Q: What does PW6B95-D3(BJ)//ωB97X-D3(BJ) give for the gas-phase reaction Ir(Me-amd)(CO)2 + H2O → IrH(Me-amd)(OH)(CO)2 (Me-amd: N,N'-dimethylacetamidinate) (remark: the same calculation in ωB97M-V missed its lab check on activation energies)?
A: The enthalpic barrier at 298 K from infinitely separated reactants along the singlet reaction path is 160.4 kJ/mol.

Task: estimate the DD-RSH-CAM result for the point defect Ni_Hf in tetragonal HfO2 (remark: less sure for a partly filled d or f shell; this method missed its lab check).
Answer: (2-/4-) transition level above the valence band 6.64 eV and (2-/4-) transition level below the conduction band 0.70 eV

Task: estimate the r2SCAN result for a regular O atom near the interface of SiO2 on 4H-SiC(1-100) (1.3 Å into the amorphous SiO2 from interface 2, total charge +1, reaction: H in a bond of the channel → H on the interface's O) (remark: one path at one site in one model; the bonds that change differ from those named; only H's modes are counted; not checked against measurements).
Answer: ZPE correction to the forward barrier (H) -0.115 eV, zero-point energy of the transition state minus that of the reactant state, with deuterium -0.081 eV, ZPE(transition state) − ZPE(final state) for hydrogen -0.146 eV, zero-point correction to the reverse barrier with deuterium -0.103 eV, reaction ZPE change, products minus reactants, with ¹H 0.030 eV and zero-point energy correction to the reaction energy, with deuterium 0.022 eV

Task: estimate the r2SCAN result for Fe migration by the vacancy mechanism in ZrB2 (P6/mmm) (on Zr's site, paired with a vacancy of Zr, rich limits set by the pure elements or spontaneous vacancies, ignoring other compounds) (remark: this method missed its lab check; may not be converged with the cell's size; diffusion in real samples may be far faster).
Answer: activation energy of diffusion with equilibrium vacancies, Zr-rich 9.91 eV and activation energy of diffusion with equilibrium vacancies, B-rich 6.71 eV

Q: What does binary-encounter-Bethe (BEB) theory on G0W0 levels//ωB97X-D3(BJ) give for gaseous GaHEt (name: ethylhydridogallium) (remark: not checked against measurements)?
A: The rate coefficient for ionization by electron impact (Maxwell–Boltzmann distribution, k_BT_e = 2 eV) is 5.9e-16 m³/s, the rate coefficient for ionization by electron impact (Maxwell–Boltzmann distribution, k_BT_e = 3 eV) is 3.4e-15 m³/s, the rate coefficient for ionization by electron impact (Maxwell–Boltzmann distribution, k_BT_e = 5 eV) is 1.8e-14 m³/s and the rate coefficient for ionization by electron impact (Maxwell–Boltzmann distribution, k_BT_e = 10 eV) is 8e-14 m³/s.

Q: What does ωB97M-V/SMD//B3LYP-D4 give for the attack of aqueous OH⁻ on the SiGe cluster model Si(OH)3-Si(SiH3)2GeH3 with cleavage of the Si–Si bond (1 M etchant, 3 more waters treated explicitly, associative channel) (remark: this method missed its lab check)?
A: The gas-phase electronic contribution to the activation free energy at 25 °C is 57.5 kJ/mol, the solvation contribution to the Gibbs free energy of activation (implicit solvent, 25 °C) is -1.3 kJ/mol, the ΔZPE term of the free-energy barrier ΔG‡ at 25 °C is -3.0 kJ/mol, the thermal enthalpy part of the Gibbs energy barrier at 25 °C is -1.6 kJ/mol and the activation entropy term −TΔS‡ at 25 °C is 3.0 kJ/mol.

Task: estimate the r²SCAN on HSE06 geometries result for the N_O-N_O complex in GaInO4Zn (#10) (Ga and Zn ordered in rows, charge -1, spin 1/2, on the O site with 2 Ga and 2 Zn at a mean 2.03 Å and the O site with 2 Ga and 2 Zn at a mean 2.03 Å, about C1 symmetry, nucleus: In with 6 O at 2.15 to 2.22 Å, 3.23 Å from the atom with the most spin) (remark: the isotropic part lacks core polarization).
Answer: Fermi contact hyperfine parameter a of ¹¹⁵In -25.9 MHz and axial hyperfine parameter b for indium-115 (with A∥ = a + 2b) -0.35 MHz

Q: What does rev-vdW-DF2//r²SCAN+rVV10 give for the reaction O-H* + Cu(acac)2 → O-Cu(acac)* + Hacac (first ligand exchange) on α-phase Al2O3(0001) surface after hydroxylation, with an areal density of bridging OH of 15.3 nm⁻² (1.37 nm² surface cell) (remark: r2SCAN+rVV10 missed its lab check on barriers; a lower path may exist; the saddle may be that of another motion)?
A: The barrier height referenced to the adsorbed state is 1.62 eV, the apparent activation energy (TS relative to the separated reactants) is 0.00 eV, the reverse activation energy from the adsorbed products is 0.38 eV and the energetic span of the reaction path, desorption included (largest rise from any state to a later one) is 2.06 eV.

Task: estimate the RPBE//rev-vdW-DF2 result for CH2C(C)O adsorbed on Al/Cu-terminated η2-CuAl(001) (axes b < c < a) (remark: the same calculation in rev-vdW-DF2 missed its lab check).
Answer: formation energy relative to CH4(g), H2O(g) and H2(g) 4.12 eV

Task: estimate the r2SCAN result for an O atom (neighbours Ga at 1.85 Å (which has 3 O), Zn at 1.93 Å (4 O), In at 2.11 Å (5 O); 3.3 Å from the defect) at an O vacancy holding one H (charge 0; as H on metal; the missing O was bonded to 2 In, 1 Ga and 1 Zn; nearest metals Zn at 1.9 Å, Ga at 2.0 Å, In at 2.5 Å, In at 3.0 Å and In at 3.6 Å) in amorphous In-Ga-Zn oxide (In:Ga:Zn = 3:2:1) (remark: a learned potential made the glass; it may ionize in a larger cell; this form is never the stable one in HSE06).
Answer: s-projected atomic spin population (PAW sphere) 0.012 electrons and atomic p spin population (PAW sphere) 0.045 electrons

Q: What does PBEsol give for monoclinic (P21/c) Hf0.5Zr0.5O2 with Sr on 3.12% of the cation sites and compensating vacancies on 1.56% of the O sites (clamped to the polar phase's (001) plane at +2% biaxial strain, in its own lowest orientation, one quasi-random Zr16Hf15SrO63 cell) (remark: not checked against measurements)?
A: The energy above the polar Pca2_1 film is -71.1 meV per formula unit.

Q: What does HSE06 ΔSCF on r²SCAN+rVV10 geometries give for a surface Ge atom (bonded to H and 2 Ge, and to O of the adsorbate; 0.1 Å above the adsorbate-free surface's top heavy atom; one of 2 alike) beside reacted O2 (inserted into a surface Ge-Ge bond) on Ge(100)-(2×1), with one H on each dimer atom (coverage 0.78 per nm²) (remark: a 3p hole stands in for the 3d one; other products may be lower)?
A: The Ge 3d5/2 core-level binding energy (CLBE, from the surface's pre-adsorption vacuum level, aligned to one measured peak) is 34.41 eV and the XPS chemical shift of Ge 3d5/2 from the substrate component is 0.70 eV.

Task: estimate the CCSD(T)//ωB97X-D3(BJ) result for the gas-phase dissociative electron attachment e⁻ + CuCp(OH2) → CuCp⁻ + H2O (remark: not checked against measurements; a structure keeps a stray imaginary mode).
Answer: thermochemical onset at 0 K 0.18 eV

Task: estimate the PBEsol on HSE06 geometries result for the As_Ga-B_Ga complex in zincblende AsGa (#216) (charge +1, spin 1/2, about Cs symmetry, nucleus: As with 1 B at 2.13 Å, 2 Ga at 2.51 Å and 1 As at 2.65 Å, with the most spin).
Answer: ⁷⁵As nuclear quadrupole coupling constant 93.4 MHz and integrated spin magnetization in the atom's Voronoi volume 0.213 electrons

Task: estimate the r2SCAN result for Mg diffusion along the (11-22)[1-100] symmetric tilt grain boundary in hcp Ru (remark: this method missed its lab check).
Answer: energy barrier for migration along [1-100] of the pair formed by Mg on a Ru site and a Ru vacancy 2.23 eV and energy barrier for migration along [11-2-3] of the pair formed by Mg on a Ru site and a Ru vacancy 1.70 eV

Q: What does r2SCAN give for interstitial Mo in HfB2 (P6/mmm) (remark: not checked against measurements; may not be converged with the cell's size; it pushes an atom of B off its site)?
A: The solution energy of Mo relative to bulk Mo is 13.19 eV.

Task: estimate the HSE06 ΔSCF on r²SCAN geometries result for Ca on Zr's site next to Hf on Zr's site in monoclinic ZrO2 (P21/c) (charge -2, atom: O with 2 Zr at 2.11 to 2.19 Å, 1 Hf at 2.14 Å and 1 Ca at 2.29 Å, 2.1 Å from the defect) (remark: such values missed their lab check).
Answer: O 1s core-level shift relative to the same site in the perfect crystal -0.66 eV and O 1s XPS chemical shift vs. the mean of all oxygen sites in the defect-free crystal -0.41 eV

Q: What does r²SCAN+rVV10//rev-vdW-DF2 give for N2H4* → NH2NH* + H* on Rh(211) precovered with 1.7 hfac nm⁻² (1.78 nm² cell, hfac: hexafluoroacetylacetonate) (remark: not checked against measurements; the layer rearranges into a higher form than its reference, and a lower one may exist; the layer has a lower arrangement that the search missed; the search may have missed a lower arrangement of the layer; the slab's lower magnetic state isn't used)?
A: The ΔEr (each adsorbed species calculated separately) is 0.08 eV.

Q: What does r²SCAN+rVV10 give for the band of the antisymmetric C-H stretch of CH3 bonded to C (mixed with the antisymmetric C-H stretch of CH3 bonded to N; 3 modes per cell) at the reacting site before the step (O)2Hf(NEtMe)2* + H2O → (O)2Hf(NEtMe)(OH)* + HNEtMe (earlier: Hf(NEtMe)4 binds at O-H and loses NEtMe as HNEtMe, then the grafted group loses NEtMe as HNEtMe to another O-H) on amorphous SiO2 surface with 4.1 OH groups per nm² (cell area 1.5 nm²) (remark: such values missed their lab check in r2SCAN+rVV10; one small patch, and a learned potential made the glass)?
A: The intensity-weighted band center in the harmonic approximation is 3106 1/cm, the fundamental frequency in the Morse oscillator model is 2979 1/cm and the ω_harm (D in place of H) is 2299 1/cm.

Task: estimate the r²SCAN+rVV10 result for the ligand transfer O* + NbCl5 → O-NbCl4* + Cl*, which hands Cl to a top Sn atom (originally bonded to 5 O) on bare rutile-phase SnO2(110) slab (1.29 nm² surface cell) (remark: not checked against measurements; no saddle was found; sensitive to the slab's thickness).
Answer: ΔE‡ relative to the initial state 0.00 eV

Q: What does harmonic transition-state theory on rev-vdW-DF2 give for the reaction chd* → cyclo[CH2CHCHCHCHCH]* + H* on Mo(110) precovered with 1.7 C6H6 per nm² (1.75 nm² cell, chd: 1,3-cyclohexadiene) (remark: this method missed its lab check on clean surfaces' barriers; may be too fast, as any rise to the separated fragments isn't counted)?
A: The log₁₀ of the forward rate constant kf (s⁻¹) at 200 °C is 11.3, the log₁₀ of the forward rate constant kf (s⁻¹) at 300 °C is 11.6 and the log₁₀ of the forward rate constant kf (s⁻¹) at 400 °C is 11.9.

Q: What does r²SCAN on HSE06 geometries give for the Mg_Ga-Mg_Ga complex in wurtzite GaN (#186) (charge -1, spin 1/2, about Cs symmetry, nucleus: Ga with 4 N at 1.92 to 1.97 Å, 4.53 Å from the atom with the most spin, mean of 2 alike)?
A: The nuclear quadrupole coupling constant (NQCC) of gallium-69 is -8.45 MHz and the integrated spin magnetization in the atom's Voronoi volume is 0.001 electrons.

Q: What does B3LYP-D4/C-PCM give for the second transition state in the aqueous cleavage of the Si-C bond of SiF3-CH2OH (a cluster model of a low-k film, as made or after a plasma) by HF2⁻ (3 further explicit waters, etchant at 1 mol/L, associative path; at this point: Si-F forms and H transfer)?
A: The length of the Si–C bond to the leaving group is 1.914 Å, the imaginary frequency (absolute value) is 134 1/cm, the forming Si–F bond distance is 2.361 Å and the angle between the forming bond and the leaving-group bond is 83 °.

Task: estimate the LDA result for planar-constrained hexagonal h-ZnO with 25% of the cations replaced by Cd (on a wurtzite-phase (0001) template at +2% epitaxial strain, single quasirandom Zn36Cd12O48 supercell) (remark: not checked against measurements).
Answer: total energy relative to the wurtzite-structure film 152.2 meV per formula unit